Simulation summary

trigonal Mg₂Hg₂SSe₃ [P3m1] / r²SCAN / C13: 36.32 GPa / C33: 84.07 GPa / C44: 12.95 GPa / Poisson's ratio from the Hill-averaged bulk and shear moduli: 0.364 / polycrystalline longitudinal sound velocity: 3.619 km/s / transverse sound velocity v_t of the polycrystalline aggregate: 1.671 km/s
tetragonal Tl₂CdSiS₄ [I-42m] / r²SCAN / C13: 17.21 GPa / C33: 99.62 GPa / C44: 7.20 GPa / Poisson's ratio from the Hill-averaged bulk and shear moduli: 0.338 / polycrystalline longitudinal sound velocity: 2.960 km/s / transverse sound velocity v_t of the polycrystalline aggregate: 1.464 km/s
Mg2CdHgSe4 [I-42m] / r²SCAN / C13: 44.21 GPa / C33: 59.97 GPa / C44: 23.39 GPa / Poisson's ratio from the Hill-averaged bulk and shear moduli: 0.357 / polycrystalline longitudinal sound velocity: 3.756 km/s / transverse sound velocity v_t of the polycrystalline aggregate: 1.773 km/s
rhombohedral PbB₂ZrO₆ [R-3] / r²SCAN / C13: 83.09 GPa / C33: 109.5 GPa / C44: 36.75 GPa / Poisson's ratio from the Hill-averaged bulk and shear moduli: 0.317 / polycrystalline longitudinal sound velocity: 5.654 km/s / transverse sound velocity v_t of the polycrystalline aggregate: 2.928 km/s
IrCo2NiGa4 [R-3m] / r²SCAN / C13: 117.0 GPa / C33: 322.8 GPa / C44: 68.54 GPa / largest on-site spin moment: 1.099 μ_B / Poisson's ratio from the Hill-averaged bulk and shear moduli: 0.314 / polycrystalline longitudinal sound velocity: 5.155 km/s
hexagonal SrLiSb [P6₃/mmc] / r²SCAN / C13: 19.31 GPa / C33: 52.27 GPa / C44: 30.62 GPa / Poisson's ratio from the Hill-averaged bulk and shear moduli: 0.174 / polycrystalline longitudinal sound velocity: 4.212 km/s / transverse sound velocity v_t of the polycrystalline aggregate: 2.647 km/s
tetragonal Sr₄CuAuSb₂ [P4/mmm] / r²SCAN / C13: 16.95 GPa / C33: 81.69 GPa / C44: 18.82 GPa / Poisson's ratio from the Hill-averaged bulk and shear moduli: 0.248 / polycrystalline longitudinal sound velocity: 3.481 km/s / transverse sound velocity v_t of the polycrystalline aggregate: 2.015 km/s
rhombohedral Lu₆TeO₁₂ [R-3] / r²SCAN / C13: 95.24 GPa / C33: 290.7 GPa / C44: 89.46 GPa / Poisson's ratio from the Hill-averaged bulk and shear moduli: 0.285 / polycrystalline longitudinal sound velocity: 5.345 km/s / transverse sound velocity v_t of the polycrystalline aggregate: 2.930 km/s